Computed values

crystal & symmetry & theory & calculated lowest direct band-gap energy E_dir [eV] \\
\hline
BaSr₂Sc₄O₉ & R3̄m & GGA-PBEsol & 2.896 \\